The (10-10) surface of As2MoV (space group P-3m1) (11.4 Å thick) was studied in PBE, where its density of states within about 0.2 eV of the Fermi level equals 0.787 states/eV per atom.
Within PBEsol, the (010) surface of CaSnSr (space group Pnma) (10.3 Å thick) is found to have an ionization energy of 3.03 eV.
Within HSE06@PBE, the (10-10) surface of wurtzite aluminum nitride (space group P63mc) (5.4 Å thick) is found to have an ionization energy of 6.56 eV. Experiment gives AlN (P63mc) an ionisation energy of 9.5 eV (air-exposed epitaxial film, unchanged after sputter and anneal, synchrotron ARUPS).
Within AM05, the (11-20) surface of CN3Zr4 (space group R-3m) (8.2 Å thick) (remark: doubtful: it includes the strain energy of another functional's geometry) is found to have a surface energy of 3.04 J/m².
Ge2NiZr (space group Pmn21) was studied in PET-OMat-S (machine-learned potential), where its bulk modulus equals 102 GPa.
The (110) surface of germanium-I (10.1 Å film with H-terminated surfaces) was studied in PBE, where its electron affinity equals 3.74 eV.
Mg4SnSiGe2O12 (space group P1) was studied in PBEsol+D3(BJ), where its theoretical band gap equals 0.66 eV.
Within PBEsol, the point defect In(Sn) (site 1 of 3) in ordered Sn0.75Ge0.25O2 (space group P2) (1/6 substitution) is found to have a theoretical widest gap near the Fermi level of 1.280 eV and a theoretical gap between filled and empty levels of 0.000 eV.
Within LDA, BaTiO3 (space group Pm) is found to have a theoretical widest gap near the Fermi level of 1.723 eV and a theoretical gap between filled and empty levels of 1.723 eV. As measured, BaTiO3 (P4mm) has a band gap of 3.3 eV (n-type).
The neutral point defect V(Fe) in FeNi6Sb (space group P4/mmm) (32-atom supercell, referenced to the pure elements) was studied in PBEsol, where its formation energy equals 1.88 eV.
The (10-11) surface of Al4Cd (space group R-3m) (5.0 Å thick) was studied in PBE, where its work function equals 4.02 eV.
Within AM05, C substituting for N in GaAlNAs (space group Pmm2) (25% C) is found to have a density of states within about 0.4 eV of the Fermi level of 0.183 states/eV per atom.
Within r2SCAN, the (001) surface of zirconia (ZrO2) (space group Pnma) (9.7 Å thick) is found to have a surface energy of 0.86 J/m². Experiment gives ZrO2 (amorphous) a mean surface energy of 0.7 J/m² (surface enthalpy, derived from calorimetric data).
Within PBE, the neutral point defect V(Sn) (site 1 of 2) in Ag11CuSn4 (space group Fmm2) (32-atom supercell, referenced to the pure elements) (remark: doubtful) is found to have a formation energy of 0.96 eV.
Within PBE+D3, the (11-20) surface of Al3As2P (space group P3m1) (8.0 Å thick) (remark: doubtful: it includes the strain energy of another functional's geometry) is found to have a surface energy of 0.97 J/m².
hafnium diselenide (HfSe2) (space group P63/mmc) was studied in PBE+D3(BJ) (remark: doubtful), where its density of states within about 0.2 eV of the Fermi level equals 0.158 states/eV per atom.